We ran r2SCAN molecular dynamics on the As PKA in cubic GaAs (space group No. 216) (E<sub>PKA</sub> = 27.1 eV, one run, T = 0 K, 144 atoms, CN = 4 (Ga), initial velocity ≈3° off [110] and 33° off the PKA→bonded neighbor vector, impact parameter b = 0.2 Å to As 4.0 Å ahead) and found that its final number of arsenic vacancies (V_As) is 1, its final number of gallium vacancies (V_Ga) is 0.00, its final count of defect atoms (interstitials + shifted atoms + antisites) is 2, its number of same-species replacements is 2 and its distance between the initial and final positions of the primary knock-on atom (PKA) is 4.6 Å.